{"compound": "Nb4Rh4Sn3Sb", "space_group": "P-43m", "system": "+1% biaxial strain in the (111) plane", "method": "PBEsol", "density of states N(E) averaged over approximately E_F ± 0.4 eV [states/eV per atom]": 0.865, "energy relative to the unstrained structure [meV atom⁻¹]": 3.095, "⟨σ_∥⟩ (tension positive) [GPa]": 2.546}
{"compound": "Ir₄Ru", "space_group": "I4/m", "method": "PBEsol", "density of states N(E) averaged over approximately E_F ± 0.4 eV [states/eV per atom]": 0.901, "highest Gamma-point phonon wavenumber of the calculated cell [cm^-1]": 221.6}
{"compound": "SnMo₃Se₈", "space_group": "R3̄", "method": "v2-sregTM", "density of states N(E) averaged over approximately E_F ± 0.4 eV [states/eV per atom]": 0.448, "spin polarization near the Fermi level [%]": -17.13, "maximum local spin moment [μB]": 1.592}
{"compound": "ZrTe₂S", "space_group": "P2₁/m", "method": "r2SCAN+D3(BJ)", "density of states N(E) averaged over approximately E_F ± 0.4 eV [states/eV per atom]": 0.177}
{"compound": "Hf3V3C2N4", "space_group": "P3m1", "method": "PBEsol", "density of states N(E) averaged over approximately E_F ± 0.4 eV [states/eV per atom]": 0.513, "G_VRH [GPa]": 164.5, "modulus of elasticity (Hill average) [GPa]": 413.5, "elastic stiffness coefficient c11 [GPa]": 494.9, "elastic stiffness coefficient c12 [GPa]": 146.9, "elastic stiffness coefficient c13 [GPa]": 201.4}
{"compound": "V₂Ru", "space_group": "C2/m", "method": "AM05", "density of states N(E) averaged over approximately E_F ± 0.4 eV [states/eV per atom]": 0.793}
{"compound": "Zr3TiSe2Te6", "space_group": "P2/m", "system": "-1% biaxial strain in the (001) plane", "method": "LDA", "density of states N(E) averaged over approximately E_F ± 0.4 eV [states/eV per atom]": 0.388}
{"compound": "Cr₈NiPd", "space_group": "Cmmm", "method": "PBEsol", "remark": "doubtful", "density of states N(E) averaged over approximately E_F ± 0.4 eV [states/eV per atom]": 0.884, "highest Gamma-point phonon wavenumber of the calculated cell [cm^-1]": 342.8, "maximum local spin moment [μB]": 0.830}
{"compound": "Ti₃TaGe₂", "space_group": "P2/m", "method": "PBEsol", "density of states N(E) averaged over approximately E_F ± 0.4 eV [states/eV per atom]": 0.751, "highest Gamma-point phonon wavenumber of the calculated cell [cm^-1]": 321.1}
{"compound": "Ba₃NbSn₂O₉", "space_group": "P3̄m1", "method": "mBEEF", "density of states N(E) averaged over approximately E_F ± 0.4 eV [states/eV per atom]": 0.231}
{"compound": "Mo₈CrW", "space_group": "P1̄", "method": "r2SCAN-L", "density of states N(E) averaged over approximately E_F ± 0.4 eV [states/eV per atom]": 0.694}
{"compound": "TaW₅Li₄", "space_group": "Cmmm", "method": "r2SCAN+D3(BJ)", "density of states N(E) averaged over approximately E_F ± 0.4 eV [states/eV per atom]": 0.828}
{"compound": "AuAg₄Sn", "space_group": "Pm", "method": "N12", "density of states N(E) averaged over approximately E_F ± 0.4 eV [states/eV per atom]": 0.267}
{"compound": "ZrIr₂Pt", "space_group": "Cmmm", "method": "r2SCAN", "density of states N(E) averaged over approximately E_F ± 0.4 eV [states/eV per atom]": 0.485}
{"compound": "NbMoV₂C₂", "space_group": "P4mm", "method": "rVV10", "density of states N(E) averaged over approximately E_F ± 0.4 eV [states/eV per atom]": 0.620}
{"compound": "Y₂VFeO₂Se₄", "space_group": "C2/m", "method": "AM05+U", "density of states N(E) averaged over approximately E_F ± 0.4 eV [states/eV per atom]": 0.157, "spin polarization near the Fermi level [%]": 71.98, "maximum local spin moment [μB]": 3.056}